Calculated properties

formula	space group	method	magnetic moment [μB per atom]	measured
orthorhombic CaScO3	Pnma	DFT-r2SCAN	0.00	-
cubic HfMnRh2	Fm-3m	DFT-r2SCAN	1.21	-
tetragonal Fe2O(PO4)	I4_1md	r2SCAN+U	0.00	-
monoclinic IrSe2Br	P2_1/c	r2SCAN+D4	0.00	-
orthorhombic Ta4NiB4H	Immm	DFT-r2SCAN	0.00	-
hexagonal EuAuSi	P6_3/mmc	DFT-r2SCAN	0.00	-
CaBi2I4	P21/m	r2SCAN+rVV10	0.00	-
hexagonal CsMgCl3	P6_3/mmc	r2SCAN+rVV10	0.00	-
Tl3La2Cl15	R32	r2SCAN+rVV10	0.00	-
monoclinic Li7VF9	Cm	r2SCAN+U	0.00	-
orthorhombic K3PaSe4	Cmcm	r2SCAN+rVV10	0.00	-
D019 MoCo3	P63/mmc	DFT-PBE	0.24	-
NiAs-type AlAs	-	DFT-r2SCAN	0.00	-
cubic GdYNi4	F-43m	DFT-r2SCAN	1.17	-
tetragonal Ra4CoO5	P4/nmm	DFT-r2SCAN	0.00	-
orthorhombic LuRe2OsSi2	Amm2	DFT-PBEsol	0.00	-
orthorhombic VSO3	Pnma	DFT-PBE	0.00	-
orthorhombic EuPdGa2	Cmcm	DFT-r2SCAN	1.78	-
hexagonal La5Sn3Br	P6_3/mcm	DFT-PBE	0.18	-
U5CAs2S2	C2/m	DFT-r2SCAN	0.00	-
cubic Ac2NiMnO6	Fm-3m	r2SCAN+U	0.50	-
NbSiBr7Cl	C2/m	r2SCAN+D4	0.00	-
cubic Fe3O4	-	DFT-PBE	0.57	saturation moment per atom 0.586 μB (magnetite, 0 K)
tetragonal Mg5CdP2N2	P4/mmm	r2SCAN+rVV10	0.00	-